DFT results

At the transition-state theory with Eckart tunneling on PBE0-D3(BJ)//ωB97X-D3(BJ) level, the gas-phase reaction Ir(Me-amd)(CO)2 + SiH2Cl2 → Ir(Me-amd)(SiH2Cl)Cl(CO)2 (Me-amd: N,N'-dimethylacetamidinate) (remark: the same calculation in ωB97M-V missed its lab check on rates; may be far slower at low pressure) shows a common logarithm of the high-pressure limiting rate coefficient in cm³ molecule⁻¹ s⁻¹ at 100 °C of -24.8, a common logarithm of the high-pressure limiting rate coefficient in cm³ molecule⁻¹ s⁻¹ at 200 °C of -22.9, a common logarithm of the high-pressure limiting rate coefficient in cm³ molecule⁻¹ s⁻¹ at 300 °C of -21.6 and a common logarithm of the high-pressure limiting rate coefficient in cm³ molecule⁻¹ s⁻¹ at 400 °C of -20.7.
At the PBEsol on rescaled r2SCAN geometries level, an isolated 0.75 nm thick (101) slab of copper dialuminide (space group I4/mcm) (12 atomic layers, Al termination top and bottom, bulk-truncated d12(Al–Cu) = 0.34 Å, ordered Cl adatoms (4.3 nm⁻²) on the top face only, 300 K, I ∥ [1-1-1]) (remark: not checked against measurements) shows a conductance per unit width in the ballistic limit of 5.64 G₀/nm, a conductance per unit cross-section in the ballistic limit of 0.582 ×10¹⁵ S/m², a ballistic conductance per unit area normalised by its bulk value of 0.592, a conductivity ratio σ/σ_bulk assuming equal, constant relaxation times of 0.297 and a fraction of the adsorbate-free film's ballistic conductance along the same lattice direction of 0.873.
According to BEEF-vdW + harmonic transition-state theory on rescaled rev-vdW-DF2 geometries and vibrations, inward B diffusion at the δ-Ni2Si(100) surface with Ni termination (axes b < a < c, 1.9 B atoms/nm², from its most stable site on the surface to that up to 2.15 Å deep) (remark: not checked against measurements) has a log10 k (k in s⁻¹) at 200 °C of 5.6, a log10 k (k in s⁻¹) at 300 °C of 6.8 and a log10 k (k in s⁻¹) at 400 °C of 7.7.
At the optB88-vdW//rev-vdW-DF2 level, the reaction H2O* + O* → 2 OH* on Al/Co-terminated CoAl(110) precovered with 6.6 AlCl per nm² (periodic surface cell of 0.91 square nanometres) (remark: not checked against measurements; an adsorbed state may be short-lived) shows an energy of reaction with all species adsorbed separately of -0.34 eV.